- Ga<sub>6</sub>Co<sub>5</sub> [Immm, orthorhombic]: OFR2 DOS within ~0.4 eV of E<sub>F</sub> 0.517 states/eV per atom
- GaHg<sub>2</sub>CsSe<sub>4</sub>(001) surface [I222, orthorhombic], 9.1 Å thick: PBEsol surface energy γ 0.13 J/m2